Computed values

Q: What does HSE06-D3//r2SCAN+rVV10 give for XeF2 on H-terminated Si0.5Ge0.5(100)-(2×1), with one H per dimer atom (adsorbed without dissociation, 0.82/nm²) (remark: not checked against measurements; one random arrangement of the alloy; at best metastable, as a reacted form is lower in r2SCAN+rVV10)?
A: The adsorption energy (negative if bound) is -0.34 eV.

Q: What does r2SCAN+rVV10//rev-vdW-DF2 give for CHCCHCHCCH adsorbed on the W (110) facet (remark: the same calculation in rev-vdW-DF2 missed its lab check)?
A: The adsorption energy E_ads (negative = bound) is -9.46 eV and the formation energy referenced to gas-phase CH4 and H2 is 3.14 eV.

Task: estimate the HSE06-D3//r2SCAN+rVV10 result for HNMe2 adsorbed on α-quartz SiO2(0001) with 9.7 geminal silanols per nm² (adsorbed without dissociation, 0.70/nm²) (remark: the same calculation in r2SCAN+rVV10 missed its lab check).
Answer: adsorption energy (negative if bound) -0.79 eV

Task: estimate the RPBE-D3//r2SCAN+rVV10 result for the H2 adsorption complex on an isolated two-dimensional MoS2 single layer (adsorbed without dissociation, 0.72/nm²) (remark: not checked against measurements).
Answer: adsorption energy (negative if bound) -0.06 eV

Task: estimate the rev-vdW-DF2//r2SCAN+rVV10 result for HfCl4 adsorbed on bare monoclinic ZrO2(-111) (coverage 0.75 per nm², intact) (remark: not checked against measurements; partly dissociated, with a bond stretched by over 18%).
Answer: adsorption energy (negative if bound) -2.88 eV

Task: estimate the RPA+rSE@PBEsol//r2SCAN+rVV10 result for CH4 adsorbed on the fluorinated m-HfO2(-111) surface with a surface F density of 18.3 nm⁻² (adsorbed without dissociation, 0.76/nm²) (remark: not checked against measurements; the surface is metastable, as it has a lower form).
Answer: adsorption energy (negative if bound) -0.17 eV

Q: What does RPBE-D3//r2SCAN+rVV10 give for CF2 adsorbed on amorphous Al2O3 with 7.2 F per nm² (coverage 0.90 per nm², intact) (remark: not checked against measurements; one small patch, and a learned potential made the glass; the surface is metastable, as it has a lower form; at best metastable, as a reacted form is lower in r2SCAN+rVV10)?
A: The adsorption energy (negative if bound) is -0.93 eV.

Q: What does RPA+rSE@PBEsol//r2SCAN+rVV10 give for AlCl3 adsorbed on hydroxylated wurtzite ZnO(10-10), with 3.0 terminal OH, 3.0 bridging OH and 3.0 H2O per nm² (coverage 0.75 per nm², intact) (remark: not checked against measurements; counts from the monomer, though the vapour can be largely dimers; a bond of the surface opens)?
A: The adsorption energy (negative if bound) is -2.53 eV.

Task: estimate the RPBE-D3//r2SCAN+rVV10 result for Zr(NEtMe)4 adsorbed on hydroxylated anatase TiO2(001), with 4.7 terminal OH per nm² (adsorbed without dissociation, 0.39/nm²) (remark: not checked against measurements; the gap nearly closes, so it's sensitive to the cell and method; the real surface's reconstruction is left out; at best metastable, as a reacted form is lower in r2SCAN+rVV10).
Answer: adsorption energy (negative if bound) -1.10 eV

Task: estimate the RPBE-D3//r2SCAN+rVV10 result for NH3 on unpassivated amorphous InGaZnO4 (adsorbed without dissociation, 0.86/nm²) (remark: not checked against measurements; one small patch, and a learned potential made the glass).
Answer: adsorption energy (negative if bound) -1.49 eV

Task: estimate the optB88-vdW//rev-vdW-DF2 result for atomic I adsorbed on Ru(0001) precovered with 5.9 I per nm² (1.02 nm² cell) (remark: the same calculation in rev-vdW-DF2 missed its lab check on clean surfaces).
Answer: adsorption energy E_ads (negative = bound) -2.61 eV and coverage-induced change in adsorption energy from the clean surface (positive if weaker) 1.00 eV

Q: What does r2SCAN+rVV10 give for HfCl4 adsorbate on a bare β-Si3N4(0001) slab (adsorbed without dissociation, 0.67/nm²) (remark: not checked against measurements; partly dissociated, with a bond stretched by over 18%; the surface is metastable, as it has a lower form)?
A: The adsorption energy (negative if bound) is -5.81 eV.

Q: What does ωB97M-V//r2SCAN+rVV10 give for pyridine adsorbed on Si(110), with one H on each top Si atom (coverage 0.80 per nm², intact) (remark: not checked against measurements)?
A: The adsorption energy (negative if bound) is -0.45 eV.

Q: What does vdW-DF2 give for NH2 on clean Ta(110) (adsorbed without dissociation, 0.81/nm²) (remark: the same calculation in r2SCAN+rVV10 missed its lab check)?
A: The adsorption energy (negative if bound) is -3.42 eV.

Q: What does vdW-DF2 give for TaCl5 adsorbed on bare Cu(111) (coverage 1.14 per nm², intact) (remark: the same calculation in r2SCAN+rVV10 missed its lab check)?
A: The adsorption energy (negative if bound) is -0.49 eV.

Task: estimate the rev-vdW-DF2 result for Sn(NMe2)4 adsorbed on bare Pt(111) (adsorbed without dissociation, 0.94/nm²) (remark: the same calculation in r2SCAN+rVV10 missed its lab check; partly dissociated, with a bond stretched by over 18%).
Answer: adsorption energy (negative if bound) -3.89 eV

Q: What does rev-vdW-DF2 give for H2 adsorbed on Si-terminated IrSi(011) (axes b < a < c) (remark: this method missed its lab check)?
A: The adsorption energy E_ads (negative = bound) is -0.06 eV.

Q: What does rev-vdW-DF2//r2SCAN+rVV10 give for bare m-WO3(001) with adsorbed HfCl4 (adsorbed without dissociation, 0.92/nm²) (remark: not checked against measurements)?
A: The adsorption energy (negative if bound) is -1.20 eV.

Task: estimate the RPBE//rev-vdW-DF2 result for Al(C2H5)2(dmap) adsorbed on Al-terminated θ-CuAl2(001) (dmap: 1-dimethylamino-2-propoxide) (remark: the same calculation in rev-vdW-DF2 missed its lab check).
Answer: adsorption energy E_ads (negative = bound) -0.14 eV and formation energy with Al(s), CH4(g), H2O(g), NH3(g) and H2(g) as reference species 7.64 eV

Task: estimate the r2SCAN+rVV10//rev-vdW-DF2 result for MoOBr2(ads) on the mixed Mo–Si termination of tetragonal MoSi2(110) (remark: the same calculation in rev-vdW-DF2 missed its lab check).
Answer: adsorption energy E_ads (negative = bound) -4.87 eV and energy of formation from Mo(s), HBr(g), H2O(g) and H2(g) -4.08 eV

Q: What does rev-vdW-DF2 give for HMe-amd adsorbed on Al/Sc-terminated Al3Sc(111) (HMe-amd: N,N'-dimethylacetamidine) (remark: this method missed its lab check)?
A: The adsorption energy E_ads (negative = bound) is -1.73 eV and the formation energy w.r.t. CH4(g) + NH3(g) + H2(g) is 2.81 eV.

Task: estimate the ωB97M-V//r2SCAN+rVV10 result for HfCp2Cl2 adsorbed on 4H-SiC(0001), with one OH on each top Si atom (coverage 1.02 per nm², intact) (remark: not checked against measurements; an idealized termination).
Answer: adsorption energy (negative if bound) -0.81 eV

Task: estimate the r2SCAN+rVV10 result for B2H6 adsorbed on clean Ge(100)-(2×2), primitive cell, buckled dimers (adsorbed without dissociation, 0.78/nm²) (remark: this method missed its lab check; at best metastable, as a reacted form is lower in r2SCAN+rVV10).
Answer: adsorption energy (negative if bound) -0.38 eV

Task: estimate the RPBE//rev-vdW-DF2 result for atomic Br adsorbed on Mo/N-terminated β-Mo2N(001) (remark: the same calculation in rev-vdW-DF2 missed its lab check).
Answer: adsorption energy E_ads (negative = bound) -3.29 eV and formation energy referenced to gas-phase HBr and H2 -1.70 eV